Crystal; Theory; Shortest distance to an Pd atom at the transition state of the lowest-barrier hop [angstrom]; Vertical distance above the clean surface's outermost atom at the saddle of the minimum-barrier hop [angstrom]; Bader charge in the transition state (TS) of the easiest hop [e]; Adatom local spin magnetic moment, magnitude, by Hirshfeld analysis at the saddle of the minimum-barrier hop [μ_B]
a single Si adatom on Pd(100); DFT (PBEsol); 2.19; 1.64; 0.99; 0.00